MgMnF3 (space group Pm-3m, No. 221) by r2SCAN+U => max. atomic moment 5.10 μB, magnetization 0.00 T, energy of the lowest non-ferromagnetic order relative to the ferromagnetic state -128 meV per magnetic atom
Fe2Cl3 (space group Cm, No. 8) by r2SCAN+U+rVV10 => max. atomic moment 3.37 μB, magnetization 0.00 T, unsigned degree of spin polarisation at EF 0.0 %, energy of the lowest non-ferromagnetic order relative to the ferromagnetic state -10 meV per magnetic atom
Ac2NiFeO6 (space group R-3) by r2SCAN+U => max. atomic moment 3.73 μB, magnetization 0.57 T, unsigned degree of spin polarisation at EF 100 %, energy of the lowest non-ferromagnetic order relative to the ferromagnetic state 33 meV per magnetic atom
Ba4ZrV3O12 (space group P4mm) by DFT (r2SCAN) => max. atomic moment 1.36 μB, magnetization 0.00 T, unsigned degree of spin polarisation at EF 0.0 %, energy of the lowest non-ferromagnetic order relative to the ferromagnetic state -9 meV per magnetic atom